Simulation summary

CsRbF2 [P4/mmm, tetragonal]
functional: LDA
E_form: -2.95 eV atom⁻¹

In3Al3P5Bi [Cm, monoclinic]
functional: PBEsol+D3
remark: doubtful: it includes the strain energy of another functional's geometry
E_form: -0.23 eV atom⁻¹

Ta3NbAsP3 [Cm, monoclinic]
functional: HSE06
remark: doubtful: it includes the strain energy of another functional's geometry
E_form: -1.03 eV atom⁻¹

Ag2CuPS4 [I-4, tetragonal]
functional: HSE06
E_form: -0.32 eV atom⁻¹